the reaction RhH(PF3)4* → RhH(PF3)3* + PF3* on Rh(111) precovered with 5.7 NH per nm², 1.57 nm² cell; rev-vdW-DF2 (remark: this method missed its lab check on clean surfaces' barriers; it binds differently on the clean surface; the clean surface's value is doubtful); change in apparent activation energy relative to the clean surface, both measured from the gas phase: 0.32 eV